At the DFT (r2SCAN) level, the (001) surface plane of Y6As3PSe2 (space group C2/m) (outermost layer half a layer of As, subsurface Y and Se) shows a direction-averaged surface stress (tensile positive) of 0.3 N/m.